Relaxed structures from a DFT study of these cases:
- a 2-atom Sn cluster on monolayer MoSe2
- a single Sn adatom on monolayer MoSe2
- a 3-atom Sn cluster on monolayer MoSe2
- a 4-atom Sn cluster on monolayer MoSe2
- a 5-atom Sn cluster on monolayer MoSe2
- a 6-atom Sn cluster on monolayer MoSe2

They can include metastable forms and reference structures, such as a clean host or a free molecule. Learned potentials proposed many of the starting structures, and made any amorphous part.

A slab (Mo16Se32Sn4), relaxed in r2SCAN+rVV10:
52
Lattice="13.2152 0 0 6.6076 11.4447 0 0 0 21.8" pbc="T T F"
Se 4.959 0.949 2.001
Se 8.271 0.946 2.022
Se 11.548 0.945 2.016
Se 1.649 0.953 2
Se 3.301 3.813 2
Se 6.607 3.814 1.988
Se 9.914 3.818 1.99
Se 13.213 3.812 2
Se 4.954 6.675 1.988
Se 8.263 6.678 1.986
Se 11.566 6.677 1.991
Se 14.865 6.681 2.001
Se 6.612 9.538 1.99
Se 9.913 9.539 1.991
Se 13.216 9.538 2.003
Se 16.518 9.551 2.023
Mo 8.261 2.879 3.647
Mo 6.609 5.723 3.642
Mo 9.912 5.726 3.646
Mo 4.972 8.576 3.647
Mo 8.263 8.583 3.646
Mo 11.558 8.581 3.649
Mo 9.918 0.004 3.703
Mo 4.958 2.86 3.653
Mo 11.557 2.865 3.656
Mo 14.864 2.859 3.658
Mo 13.212 5.722 3.655
Mo 16.519 5.725 3.654
Mo 14.859 8.579 3.666
Mo 6.608 11.438 3.656
Mo 9.91 11.442 3.655
Mo 13.208 11.44 3.666
Se 1.653 0.951 5.317
Se 4.946 0.956 5.321
Se 8.236 0.986 5.315
Se 11.587 0.967 5.332
Se 3.305 3.815 5.31
Se 6.606 3.825 5.307
Se 9.91 3.828 5.317
Se 13.213 3.817 5.317
Se 4.963 6.67 5.308
Se 8.262 6.678 5.303
Se 11.558 6.676 5.31
Se 14.864 6.666 5.322
Se 6.618 9.53 5.318
Se 9.909 9.533 5.31
Se 13.201 9.529 5.327
Se 16.535 9.501 5.315
Sn 8.398 1.883 8.236
Sn 17.383 9.185 8.227
Sn 10.898 0.564 8.602
Sn 14.91 10.519 8.579

A slab (Mo16Se32Sn4), relaxed in r2SCAN+rVV10:
52
Lattice="13.2152 0 0 6.6076 11.4447 0 0 0 21.8" pbc="T T F"
Se 1.65 0.954 2.002
Se 4.953 0.958 1.992
Se 8.261 0.953 1.998
Se 11.565 0.952 2.007
Se 3.303 3.816 1.996
Se 6.607 3.815 1.994
Se 9.913 3.814 1.998
Se 13.215 3.815 2.001
Se 4.954 6.677 1.995
Se 8.255 6.676 1.992
Se 11.566 6.679 2
Se 14.868 6.675 1.998
Se 6.606 9.539 2.001
Se 9.917 9.534 2.019
Se 13.214 9.533 1.999
Se 16.518 9.537 2.001
Mo 6.603 0.006 3.649
Mo 9.904 5.724 3.649
Mo 3.306 0.017 3.659
Mo 1.653 2.862 3.657
Mo 4.956 2.864 3.651
Mo 8.258 2.862 3.653
Mo 11.564 2.864 3.66
Mo 3.308 5.721 3.652
Mo 6.605 5.721 3.651
Mo 13.219 5.721 3.657
Mo 4.955 8.583 3.657
Mo 8.246 8.573 3.658
Mo 11.578 8.575 3.671
Mo 14.87 8.581 3.657
Mo 6.611 11.443 3.665
Mo 16.517 11.442 3.66
Se 1.653 0.961 5.322
Se 4.96 0.965 5.319
Se 8.256 0.957 5.315
Se 11.561 0.955 5.317
Se 3.307 3.817 5.313
Se 6.606 3.816 5.31
Se 9.907 3.816 5.315
Se 13.217 3.814 5.321
Se 4.956 6.673 5.313
Se 8.251 6.668 5.319
Se 11.56 6.657 5.307
Se 14.875 6.672 5.32
Se 6.602 9.533 5.322
Se 9.908 9.539 5.296
Se 13.23 9.55 5.307
Se 16.522 9.536 5.32
Sn 9.675 9.687 8.172
Sn 11.029 7.172 8.519
Sn 12.531 9.752 8.515
Sn 13.765 7.306 9.144

A slab (Mo16Se32Sn4), relaxed in r2SCAN+rVV10:
52
Lattice="13.2152 0 0 6.6076 11.4447 0 0 0 21.8" pbc="T T F"
Se 8.255 0.947 1.992
Se 1.655 0.956 2.009
Se 4.956 0.95 2.008
Se 11.566 0.952 1.996
Se 3.3 3.819 2.009
Se 6.598 3.809 1.982
Se 9.915 3.807 1.973
Se 13.222 3.82 2.003
Se 4.947 6.674 1.992
Se 8.254 6.682 1.973
Se 11.569 6.678 1.986
Se 14.868 6.692 2.034
Se 6.607 9.54 1.995
Se 9.919 9.541 2.002
Se 13.23 9.53 2.03
Se 16.506 9.53 2.014
Mo 8.258 2.865 3.633
Mo 11.561 2.863 3.648
Mo 6.611 5.719 3.633
Mo 9.9 5.716 3.623
Mo 8.26 8.58 3.647
Mo -0.002 -0.001 3.657
Mo 3.306 -0.001 3.665
Mo 6.612 0.007 3.666
Mo 9.909 0.007 3.651
Mo 1.652 2.863 3.666
Mo 4.956 2.862 3.658
Mo 3.312 5.723 3.669
Mo 13.202 5.726 3.66
Mo 4.961 8.577 3.651
Mo 11.561 8.571 3.657
Mo 14.871 8.588 3.707
Se 1.649 0.952 5.319
Se 4.956 0.959 5.322
Se 8.261 0.976 5.306
Se 11.562 0.961 5.311
Se 3.309 3.812 5.323
Se 6.615 3.818 5.301
Se 9.904 3.819 5.293
Se 13.206 3.816 5.316
Se 4.978 6.665 5.305
Se 8.26 6.668 5.292
Se 11.534 6.66 5.289
Se 6.613 9.532 5.311
Se 9.908 9.528 5.314
Se 16.545 9.553 5.321
Se 14.867 6.67 5.365
Se 13.207 9.543 5.359
Sn 13.141 7.578 8.059
Sn 16.356 7.703 8.222
Sn 14.861 10.227 8.245
Sn 14.461 8.225 10.458

A slab (Mo16Se32Sn4), relaxed in r2SCAN+rVV10:
52
Lattice="13.2152 0 0 6.6076 11.4447 0 0 0 21.8" pbc="T T F"
Se 8.258 0.95 1.99
Se 1.654 0.959 2.004
Se 4.955 0.958 2.003
Se 11.565 0.95 1.99
Se 3.303 3.83 2.018
Se 6.605 3.811 1.99
Se 9.912 3.811 1.983
Se 13.217 3.811 1.992
Se 4.943 6.672 2.021
Se 8.258 6.679 1.985
Se 11.565 6.679 1.985
Se 14.878 6.671 2.024
Se 6.601 9.537 2.002
Se 9.912 9.542 2.001
Se 13.222 9.536 2.003
Se 16.518 9.531 2.003
Mo 9.911 0.004 3.646
Mo 8.262 2.858 3.642
Mo 11.56 2.858 3.643
Mo 6.623 5.714 3.645
Mo 9.912 5.721 3.637
Mo 13.198 5.713 3.648
Mo 3.305 0.004 3.66
Mo 6.61 0.003 3.656
Mo 13.214 0.002 3.656
Mo 4.96 2.864 3.661
Mo 14.862 2.865 3.661
Mo 3.304 5.715 3.701
Mo 8.258 8.582 3.653
Mo 11.566 8.58 3.654
Mo 14.868 8.592 3.67
Mo 18.171 8.592 3.668
Se 1.649 0.953 5.317
Se 4.96 0.954 5.318
Se 8.264 0.96 5.308
Se 11.558 0.959 5.308
Se 3.305 3.791 5.336
Se 6.623 3.811 5.317
Se 9.911 3.814 5.3
Se 13.199 3.809 5.317
Se 4.996 6.678 5.312
Se 8.271 6.671 5.306
Se 11.55 6.671 5.308
Se 14.827 6.677 5.315
Se 6.616 9.545 5.322
Se 9.911 9.534 5.311
Se 13.207 9.545 5.323
Se 16.519 9.557 5.326
Sn 5.689 6.205 8.247
Sn 14.14 6.106 8.262
Sn 16.495 7.658 8.576
Sn 3.34 4.676 8.708

A slab (Mo16Se32Sn4), relaxed in r2SCAN+rVV10:
52
Lattice="13.2152 0 0 6.6076 11.4447 0 0 0 21.8" pbc="T T F"
Se 1.648 0.952 2.009
Se 4.957 0.957 2.004
Se 8.261 0.959 1.999
Se 11.564 0.953 2.005
Se 3.306 3.818 2.007
Se 6.609 3.816 2.008
Se 9.909 3.805 1.994
Se 13.219 3.8 1.984
Se 4.959 6.674 2.002
Se 8.249 6.677 1.994
Se 11.564 6.674 2.007
Se 14.875 6.669 1.983
Se 6.608 9.539 2.004
Se 9.903 9.547 1.986
Se 16.522 9.54 2.015
Se 13.217 9.554 1.978
Mo 9.887 5.707 3.648
Mo 13.238 5.694 3.639
Mo 11.562 8.618 3.636
Mo 14.84 8.573 3.634
Mo 6.618 0.005 3.657
Mo 9.906 0.021 3.665
Mo 4.957 2.862 3.663
Mo 8.263 2.858 3.662
Mo 11.568 2.868 3.657
Mo 14.864 2.865 3.66
Mo 3.312 5.73 3.662
Mo 6.607 5.727 3.663
Mo 4.972 8.571 3.665
Mo 8.268 8.582 3.655
Mo 9.914 11.441 3.659
Mo 19.818 11.441 3.666
Se 1.655 0.954 5.318
Se 4.96 0.953 5.318
Se 8.26 0.958 5.332
Se 11.562 0.961 5.326
Se 3.306 3.817 5.32
Se 6.609 3.815 5.32
Se 9.913 3.817 5.322
Se 13.215 3.815 5.324
Se 4.961 6.677 5.333
Se 8.262 6.677 5.322
Se 11.557 6.672 5.265
Se 14.847 6.678 5.305
Se 6.616 9.533 5.327
Se 9.918 9.535 5.32
Se 13.208 9.528 5.308
Se 16.502 9.528 5.303
Sn 11.352 6.498 7.928
Sn 17.224 9.9 7.946
Sn 13.817 7.732 8.072
Sn 15.591 8.751 9.835

A slab (Mo16Se32Sn4), relaxed in PBEsol:
52
Lattice="13.0708 0 0 6.5354 11.3196 0 0 0 21.5617" pbc="T T F"
Se 4.901 0.947 1.944
Se 3.266 3.775 1.948
Se 6.536 3.773 1.944
Se 4.899 6.605 1.947
Se 8.166 6.601 1.944
Se 1.631 0.944 1.952
Se 8.171 0.941 1.951
Se 11.438 0.942 1.961
Se 9.806 3.774 1.951
Se 13.07 3.776 1.955
Se 11.439 6.608 1.959
Se 14.706 6.603 1.956
Se 6.533 9.436 1.952
Se 9.812 9.429 1.973
Se 13.068 9.428 1.958
Se 16.336 9.433 1.956
Mo 3.27 0.019 3.615
Mo 6.53 0.005 3.611
Mo 1.635 2.831 3.615
Mo 4.902 2.833 3.608
Mo 8.167 2.831 3.611
Mo 11.438 2.833 3.62
Mo 3.272 5.658 3.613
Mo 6.533 5.658 3.607
Mo 9.796 5.662 3.612
Mo 13.074 5.659 3.621
Mo 4.902 8.489 3.615
Mo 8.154 8.479 3.614
Mo 11.451 8.481 3.637
Mo 14.707 8.487 3.62
Mo 6.54 11.317 3.623
Mo 16.336 11.317 3.62
Se 1.635 0.95 5.287
Se 8.166 0.949 5.28
Se 11.436 0.944 5.282
Se 4.904 0.956 5.285
Se 3.272 3.773 5.277
Se 6.533 3.775 5.273
Se 9.797 3.773 5.28
Se 13.075 3.769 5.286
Se 4.904 6.599 5.277
Se 8.159 6.596 5.285
Se 11.432 6.583 5.284
Se 14.714 6.598 5.292
Se 6.531 9.428 5.287
Se 9.795 9.437 5.255
Se 13.086 9.447 5.283
Se 16.344 9.431 5.286
Sn 9.499 9.62 8.073
Sn 10.858 7.102 8.395
Sn 12.36 9.684 8.392
Sn 13.585 7.244 9.076

A slab (Mo16Se32Sn4), relaxed in rev-vdW-DF2:
52
Lattice="13.2148 0 0 6.6074 11.4444 0 0 0 21.7994" pbc="T T F"
Se 1.649 0.954 1.985
Se 4.954 0.959 1.975
Se 8.262 0.952 1.982
Se 11.565 0.952 1.992
Se 3.302 3.817 1.98
Se 6.607 3.814 1.978
Se 9.913 3.815 1.982
Se 13.214 3.816 1.985
Se 4.953 6.676 1.98
Se 8.255 6.673 1.975
Se 11.565 6.683 1.987
Se 14.87 6.674 1.985
Se 6.605 9.54 1.984
Se 9.921 9.533 2.001
Se 13.209 9.531 1.986
Se 16.517 9.537 1.985
Mo 6.602 0.005 3.648
Mo 6.605 5.721 3.649
Mo 9.904 5.724 3.649
Mo 3.306 0.017 3.655
Mo 1.653 2.862 3.656
Mo 4.955 2.864 3.65
Mo 8.258 2.862 3.652
Mo 11.564 2.864 3.66
Mo 3.308 5.72 3.655
Mo 13.218 5.721 3.657
Mo 4.955 8.582 3.656
Mo 8.245 8.572 3.653
Mo 11.575 8.576 3.678
Mo 14.87 8.581 3.657
Mo 6.611 11.442 3.664
Mo 16.516 11.442 3.661
Se 1.654 0.961 5.336
Se 4.959 0.964 5.333
Se 8.255 0.958 5.33
Se 11.561 0.955 5.332
Se 3.308 3.814 5.329
Se 6.606 3.816 5.324
Se 9.906 3.816 5.33
Se 13.218 3.813 5.336
Se 4.958 6.673 5.329
Se 8.25 6.669 5.333
Se 11.559 6.654 5.327
Se 14.873 6.672 5.337
Se 6.603 9.531 5.336
Se 9.902 9.541 5.309
Se 16.522 9.535 5.336
Se 13.232 9.552 5.327
Sn 9.627 9.71 8.22
Sn 10.999 7.162 8.543
Sn 12.521 9.778 8.541
Sn 13.798 7.284 9.07

A slab (Mo16Se32Sn4), relaxed in PBEsol:
52
Lattice="13.0708 0 0 6.5354 11.3196 0 0 0 21.5617" pbc="T T F"
Se 9.801 3.761 1.948
Se 13.073 3.758 1.939
Se 8.158 6.608 1.947
Se 14.718 6.594 1.931
Se 9.79 9.443 1.939
Se 13.07 9.449 1.93
Se 1.631 0.942 1.967
Se 4.905 0.944 1.961
Se 8.17 0.948 1.954
Se 11.44 0.944 1.96
Se 3.27 3.776 1.962
Se 6.538 3.775 1.963
Se 4.906 6.601 1.953
Se 11.439 6.603 1.958
Se 6.537 9.436 1.96
Se 16.343 9.436 1.968
Mo 6.547 0.002 3.619
Mo 9.799 0.022 3.624
Mo 4.904 2.83 3.622
Mo 8.173 2.827 3.624
Mo 11.441 2.837 3.619
Mo 14.699 2.836 3.622
Mo 9.778 5.646 3.605
Mo 13.098 5.636 3.596
Mo 3.276 5.67 3.62
Mo 6.535 5.665 3.623
Mo 4.919 8.474 3.624
Mo 8.177 8.49 3.619
Mo 11.43 8.524 3.595
Mo 14.675 8.472 3.59
Mo 9.806 11.313 3.622
Mo 19.6 11.317 3.63
Se 11.433 6.601 5.22
Se 1.636 0.945 5.285
Se 4.906 0.943 5.284
Se 8.171 0.947 5.299
Se 11.434 0.949 5.298
Se 3.271 3.776 5.284
Se 6.535 3.774 5.286
Se 9.806 3.78 5.289
Se 13.069 3.782 5.293
Se 4.907 6.605 5.3
Se 8.176 6.603 5.289
Se 14.686 6.606 5.276
Se 6.538 9.428 5.298
Se 9.809 9.428 5.291
Se 13.064 9.415 5.275
Se 16.317 9.419 5.256
Sn 11.202 6.434 7.868
Sn 17.049 9.821 7.851
Sn 13.602 7.797 7.965
Sn 15.314 8.87 9.766

A slab (Mo16Se32Sn4), relaxed in rev-vdW-DF2:
52
Lattice="13.2148 0 0 6.6074 11.4444 0 0 0 21.7994" pbc="T T F"
Se 1.651 0.954 1.996
Se 4.958 0.956 1.992
Se 8.26 0.958 1.983
Se 11.565 0.954 1.989
Se 3.306 3.818 1.994
Se 6.608 3.815 1.993
Se 9.909 3.804 1.977
Se 13.218 3.801 1.969
Se 4.958 6.674 1.984
Se 8.248 6.678 1.977
Se 11.565 6.676 1.992
Se 14.878 6.669 1.967
Se 6.609 9.539 1.988
Se 9.902 9.546 1.97
Se 16.524 9.54 2
Se 13.215 9.552 1.962
Mo 9.885 5.706 3.645
Mo 13.24 5.695 3.64
Mo 11.558 8.62 3.637
Mo 14.839 8.571 3.634
Mo 6.618 0.003 3.658
Mo 9.906 0.023 3.664
Mo 4.957 2.862 3.664
Mo 8.262 2.857 3.662
Mo 11.567 2.869 3.656
Mo 14.861 2.866 3.662
Mo 3.312 5.731 3.661
Mo 6.605 5.726 3.662
Mo 4.973 8.568 3.664
Mo 8.268 8.582 3.655
Mo 9.914 11.438 3.661
Mo 19.818 11.441 3.665
Se 1.654 0.954 5.334
Se 4.96 0.953 5.335
Se 8.261 0.957 5.348
Se 11.562 0.962 5.342
Se 3.306 3.818 5.336
Se 6.608 3.815 5.335
Se 9.912 3.817 5.337
Se 13.213 3.818 5.343
Se 4.962 6.677 5.35
Se 8.261 6.676 5.335
Se 11.558 6.671 5.269
Se 14.849 6.68 5.324
Se 6.615 9.532 5.342
Se 9.916 9.534 5.339
Se 13.209 9.526 5.326
Se 16.501 9.527 5.311
Sn 11.292 6.512 7.963
Sn 17.252 9.939 7.972
Sn 13.768 7.811 8.111
Sn 15.581 8.804 9.895

A slab (Mo16Se32Sn5), relaxed in r2SCAN+rVV10:
53
Lattice="13.2152 0 0 6.6076 11.4447 0 0 0 21.8" pbc="T T F"
Se 1.646 0.956 2.014
Se 4.966 0.96 1.963
Se 8.259 0.953 2.019
Se 11.564 0.954 2.022
Se 3.295 3.827 1.986
Se 6.619 3.826 1.99
Se 9.918 3.809 2.016
Se 13.207 3.81 2.011
Se 4.958 6.685 2.003
Se 8.258 6.668 1.995
Se 11.563 6.666 1.997
Se 14.866 6.673 1.995
Se 6.592 9.54 1.998
Se 9.912 9.528 1.99
Se 13.217 9.541 1.999
Se 16.533 9.539 2.001
Mo 3.325 0.005 3.635
Mo 4.954 2.87 3.622
Mo 8.24 8.578 3.642
Mo 11.565 8.564 3.647
Mo 14.883 8.579 3.644
Mo 6.591 0.007 3.659
Mo 8.253 2.869 3.664
Mo 11.565 2.858 3.681
Mo 14.869 2.878 3.658
Mo 6.607 5.724 3.658
Mo 9.911 5.725 3.663
Mo 13.214 5.722 3.661
Mo 16.518 5.726 3.652
Mo 4.957 8.585 3.669
Mo 6.603 11.428 3.673
Mo 16.52 11.432 3.671
Se 1.673 0.949 5.314
Se 11.562 0.944 5.335
Se 4.947 0.978 5.268
Se 8.251 0.954 5.333
Se 3.312 3.822 5.314
Se 6.594 3.817 5.316
Se 9.905 3.82 5.327
Se 13.222 3.821 5.327
Se 4.954 6.671 5.317
Se 8.257 6.682 5.318
Se 11.565 6.67 5.328
Se 14.87 6.678 5.318
Se 6.614 9.526 5.333
Se 9.906 9.537 5.272
Se 13.219 9.527 5.287
Se 16.515 9.528 5.331
Sn 9.914 9.371 8.124
Sn 1.935 0.607 8.158
Sn 12.982 9.455 8.211
Sn 7.595 0.708 8.317
Sn 4.784 0.595 8.506

A slab (Mo16Se32Sn5), relaxed in r2SCAN+rVV10:
53
Lattice="13.2152 0 0 6.6076 11.4447 0 0 0 21.8" pbc="T T F"
Se 8.255 0.949 2.006
Se 1.66 0.958 2.003
Se 4.95 0.953 2.02
Se 11.562 0.951 1.996
Se 3.303 3.808 1.995
Se 6.606 3.808 2.008
Se 9.917 3.803 1.985
Se 13.221 3.814 1.999
Se 4.946 6.677 1.992
Se 8.27 6.681 1.966
Se 11.576 6.682 1.99
Se 14.865 6.679 1.996
Se 6.614 9.544 1.997
Se 9.911 9.541 2.018
Se 13.212 9.54 2.016
Se 16.511 9.542 1.999
Mo 11.567 2.859 3.649
Mo 6.62 5.734 3.634
Mo 9.92 5.716 3.624
Mo 16.505 5.709 3.65
Mo 18.162 8.595 3.645
Mo 3.293 0.004 3.675
Mo 6.606 0.003 3.674
Mo 9.91 0 3.66
Mo 13.219 0.013 3.65
Mo 1.655 2.863 3.659
Mo 4.94 2.865 3.671
Mo 8.272 2.853 3.654
Mo 13.217 5.722 3.654
Mo 8.256 8.572 3.657
Mo 11.563 8.575 3.666
Mo 14.869 8.581 3.664
Se 1.641 0.965 5.331
Se 4.953 0.957 5.333
Se 8.264 0.955 5.327
Se 11.564 0.958 5.32
Se 3.296 3.82 5.334
Se 6.61 3.833 5.315
Se 9.922 3.814 5.312
Se 13.214 3.815 5.313
Se 4.957 6.674 5.276
Se 8.274 6.66 5.267
Se 11.56 6.662 5.318
Se 14.867 6.671 5.322
Se 6.604 9.543 5.299
Se 9.904 9.528 5.34
Se 13.216 9.534 5.327
Se 16.518 9.541 5.327
Sn 6.283 4.126 8.147
Sn 4.773 6.726 8.114
Sn 9.378 8.873 8.397
Sn 6.466 9.239 8.352
Sn 7.813 6.539 8.528

A slab (Mo16Se32Sn5), relaxed in r2SCAN+rVV10:
53
Lattice="13.2152 0 0 6.6076 11.4447 0 0 0 21.8" pbc="T T F"
Se 1.652 0.948 2.001
Se 11.563 0.949 2.002
Se 4.954 0.958 2.001
Se 8.262 0.958 2.002
Se 3.307 3.818 2.001
Se 6.608 3.818 2.006
Se 9.908 3.816 2
Se 13.215 3.802 1.983
Se 4.957 6.675 2.007
Se 8.256 6.677 2.006
Se 11.556 6.679 1.994
Se 14.875 6.676 1.995
Se 6.609 9.534 2.011
Se 9.91 9.538 2.003
Se 13.215 9.543 1.993
Se 16.521 9.538 2.003
Mo 13.217 5.707 3.63
Mo 0 0 3.662
Mo 3.304 0.001 3.658
Mo 6.607 0.004 3.653
Mo 9.91 0.001 3.659
Mo 1.653 2.859 3.651
Mo 4.956 2.863 3.66
Mo 8.259 2.863 3.66
Mo 11.562 2.861 3.652
Mo 3.308 5.72 3.662
Mo 6.608 5.723 3.664
Mo 9.904 5.719 3.659
Mo 4.953 8.581 3.665
Mo 8.263 8.58 3.666
Mo 11.567 8.594 3.652
Mo 14.862 8.591 3.653
Se 1.653 0.957 5.316
Se 4.957 0.955 5.315
Se 8.258 0.955 5.315
Se 11.562 0.956 5.315
Se 3.301 3.81 5.32
Se 6.608 3.814 5.32
Se 9.914 3.813 5.32
Se 13.216 3.809 5.305
Se 4.955 6.675 5.326
Se 8.262 6.674 5.328
Se 11.58 6.671 5.279
Se 14.85 6.674 5.286
Se 6.607 9.537 5.32
Se 9.916 9.54 5.321
Se 13.216 9.549 5.316
Se 16.515 9.539 5.32
Sn 11.152 6.648 8.187
Sn 15.157 6.836 8.238
Sn 13.227 5.008 9.239
Sn 13.064 8.428 9.319
Sn 13.081 6.664 11.533

A slab (Mo16Se32Sn5), relaxed in r2SCAN+rVV10:
53
Lattice="13.2152 0 0 6.6076 11.4447 0 0 0 21.8" pbc="T T F"
Se 1.655 0.946 1.993
Se 11.559 0.947 1.992
Se 4.967 0.957 2
Se 8.249 0.957 2.001
Se 3.312 3.815 2.014
Se 6.608 3.811 2.022
Se 9.905 3.815 2.015
Se 13.214 3.824 1.956
Se 4.962 6.674 2.012
Se 8.254 6.674 2.012
Se 11.554 6.687 1.984
Se 14.877 6.687 1.986
Se 6.607 9.526 1.998
Se 9.911 9.533 1.998
Se 13.215 9.543 2.003
Se 16.519 9.534 1.998
Mo 11.584 2.865 3.64
Mo 14.846 2.867 3.638
Mo 13.214 5.731 3.622
Mo 6.605 11.429 3.648
Mo 9.93 11.441 3.649
Mo 16.502 11.442 3.649
Mo 6.607 0.002 3.666
Mo 4.96 2.845 3.675
Mo 8.255 2.845 3.675
Mo 6.607 5.719 3.678
Mo 9.917 5.737 3.659
Mo 16.514 5.736 3.66
Mo 4.956 8.585 3.664
Mo 8.259 8.586 3.664
Mo 11.563 8.585 3.655
Mo 14.867 8.585 3.655
Se 4.955 0.942 5.337
Se 8.26 0.943 5.337
Se 1.655 0.955 5.282
Se 11.56 0.953 5.286
Se 3.283 3.811 5.321
Se 6.607 3.808 5.338
Se 9.933 3.813 5.322
Se 13.216 3.835 5.262
Se 4.95 6.68 5.328
Se 8.266 6.68 5.327
Se 11.574 6.679 5.317
Se 14.856 6.68 5.316
Se 6.608 9.535 5.329
Se 9.917 9.54 5.32
Se 13.215 9.533 5.316
Se 16.514 9.539 5.32
Sn 1.515 0.879 8.186
Sn 11.676 0.93 8.238
Sn 2.878 3.547 8.195
Sn 10.392 3.635 8.19
Sn 13.24 3.51 8.514

A slab (Mo16Se32Sn5), relaxed in r2SCAN+rVV10:
53
Lattice="13.2152 0 0 6.6076 11.4447 0 0 0 21.8" pbc="T T F"
Se 11.562 0.95 2.022
Se 1.643 0.954 2.012
Se 4.961 0.961 1.959
Se 8.264 0.952 2.017
Se 3.294 3.826 1.983
Se 6.618 3.825 1.986
Se 9.916 3.811 2.013
Se 13.208 3.812 2.009
Se 4.957 6.683 2.003
Se 8.259 6.67 1.996
Se 11.563 6.664 1.996
Se 14.867 6.673 1.997
Se 6.595 9.541 1.999
Se 9.909 9.528 1.991
Se 13.22 9.534 1.994
Se 16.529 9.541 2.003
Mo 3.324 0.006 3.635
Mo 6.59 0.004 3.648
Mo 4.955 2.871 3.621
Mo 8.24 8.579 3.647
Mo 11.567 8.566 3.646
Mo 14.883 8.581 3.649
Mo 8.254 2.872 3.662
Mo 11.565 2.858 3.678
Mo 14.871 2.876 3.658
Mo 3.304 5.724 3.654
Mo 6.609 5.724 3.656
Mo 9.912 5.725 3.663
Mo 13.214 5.724 3.662
Mo 4.957 8.587 3.667
Mo 6.603 11.429 3.675
Mo 16.521 11.431 3.676
Se 1.674 0.948 5.317
Se 11.563 0.947 5.338
Se 4.95 0.976 5.265
Se 8.243 0.953 5.329
Se 3.314 3.82 5.314
Se 6.596 3.818 5.317
Se 9.906 3.819 5.327
Se 13.223 3.82 5.327
Se 4.955 6.672 5.316
Se 8.255 6.678 5.321
Se 11.564 6.673 5.327
Se 14.872 6.678 5.319
Se 6.61 9.526 5.338
Se 9.908 9.537 5.277
Se 13.219 9.535 5.291
Se 16.518 9.526 5.337
Sn 9.947 9.387 8.145
Sn 1.956 0.608 8.168
Sn 13.003 9.468 8.245
Sn 7.636 0.725 8.259
Sn 4.809 0.583 8.556

A slab (Mo16Se32Sn5), relaxed in r2SCAN+rVV10:
53
Lattice="13.2152 0 0 6.6076 11.4447 0 0 0 21.8" pbc="T T F"
Se 1.65 0.954 2.005
Se 4.959 0.956 1.998
Se 8.26 0.955 2.001
Se 11.562 0.955 2
Se 3.305 3.815 2
Se 6.607 3.815 2.005
Se 9.913 3.815 2.005
Se 13.214 3.815 1.999
Se 4.956 6.674 2
Se 8.259 6.677 2.003
Se 11.563 6.676 1.999
Se 14.868 6.676 1.998
Se 6.606 9.537 1.999
Se 9.913 9.536 1.997
Se 13.215 9.537 1.999
Se 16.52 9.538 1.999
Mo 6.609 0 3.657
Mo 9.911 0 3.657
Mo 4.953 2.859 3.659
Mo 8.259 2.861 3.66
Mo 11.565 2.859 3.66
Mo 14.865 2.869 3.656
Mo 3.302 5.722 3.656
Mo 6.606 5.723 3.659
Mo 9.913 5.724 3.659
Mo 13.214 5.723 3.654
Mo 4.954 8.58 3.654
Mo 8.259 8.586 3.657
Mo 11.564 8.58 3.655
Mo 14.867 8.583 3.654
Mo 9.92 11.442 3.651
Mo 19.814 11.441 3.656
Se 1.653 0.952 5.299
Se 4.959 0.952 5.317
Se 8.26 0.953 5.316
Se 11.559 0.952 5.319
Se 3.302 3.817 5.318
Se 6.607 3.815 5.316
Se 9.912 3.816 5.316
Se 13.217 3.819 5.316
Se 4.953 6.675 5.315
Se 8.26 6.679 5.317
Se 11.565 6.676 5.316
Se 14.867 6.678 5.312
Se 6.605 9.534 5.315
Se 9.913 9.539 5.311
Se 13.218 9.536 5.312
Se 16.518 9.536 5.312
Sn 1.516 1.861 8.214
Sn 8.369 9.543 8.351
Sn 3.394 0.133 9.427
Sn 19.71 11.353 9.436
Sn 1.637 0.1 11.637

A slab (Mo16Se32Sn5), relaxed in r2SCAN+rVV10:
53
Lattice="13.2152 0 0 6.6076 11.4447 0 0 0 21.8" pbc="T T F"
Se 1.663 0.96 1.984
Se 4.959 0.955 2.001
Se 8.258 0.955 2.002
Se 11.559 0.96 1.995
Se 3.307 3.817 2.001
Se 6.611 3.816 2.009
Se 9.91 3.817 2.004
Se 13.213 3.817 2
Se 4.956 6.674 2.002
Se 8.26 6.674 2.004
Se 11.562 6.675 2.004
Se 14.865 6.673 2
Se 6.611 9.53 1.995
Se 9.912 9.534 2
Se 13.211 9.537 2.001
Se 16.514 9.534 1.993
Mo 0.012 0.007 3.631
Mo 3.305 -0.001 3.653
Mo 6.607 -0.001 3.659
Mo 1.652 2.863 3.653
Mo 4.955 2.861 3.661
Mo 8.263 2.86 3.665
Mo 11.562 2.869 3.659
Mo 3.303 5.722 3.659
Mo 6.608 5.726 3.665
Mo 9.912 5.722 3.662
Mo 13.214 5.722 3.659
Mo 8.265 8.579 3.661
Mo 11.562 8.583 3.66
Mo 14.864 8.582 3.654
Mo 18.162 8.582 3.653
Mo 16.513 11.437 3.653
Se 8.26 0.949 5.322
Se 11.574 0.944 5.287
Se 1.655 0.956 5.306
Se 4.954 0.952 5.316
Se 3.301 3.814 5.316
Se 6.607 3.815 5.32
Se 9.914 3.815 5.325
Se 13.218 3.815 5.32
Se 4.952 6.678 5.321
Se 8.261 6.677 5.325
Se 11.564 6.677 5.319
Se 14.865 6.676 5.316
Se 9.913 9.54 5.321
Se 13.214 9.536 5.316
Se 16.51 9.532 5.316
Se 6.603 9.552 5.287
Sn 11.413 1.28 8.255
Sn 6.675 9.194 8.259
Sn 17.429 10.154 9.316
Sn 0.627 0.306 9.368
Sn 18.901 10.939 11.598
